compound & symmetry & system & functional & computed band gap E$_{g}$ [eV] \\
\hline
PtAgGa$_{2}$ & No. 26 & - & optPBE-vdW & 0.0 \\
WInO4 & P21/c & (001) surface, 8.0 Å film & MS1 & 0.0 \\
CsSnBiI6 & P-31c & - & r²SCAN50 & 4.9 \\
Ti$_{2}$PtNi$_{2}$ & - & slab cut parallel to the (100) plane, thickness ≈ 10 Å, indices referred to the ordered cell & r2SCAN meta-GGA & 0.0 \\